vdW-DF-cx gives a sheet of In3GaTe2Se2 (remark: doubtful) a valence band maximum below the vacuum level of 5.72 eV.
optB88-vdW gives the (10-11) surface of SrMn2F6 (P-31m) (10.5 Å film) a valence band maximum below the vacuum level of 4.59 eV.
mTASK predicts that HgPb₂S₃(100) (C2/m) (film thickness 12.0 Å) has a valence band maximum below the vacuum level of 4.47 eV.
BEEF-vdW gives BiSnCuSe₃(010) (P2₁/m) (film thickness 8.1 Å) a valence band maximum below the vacuum level of 5.17 eV.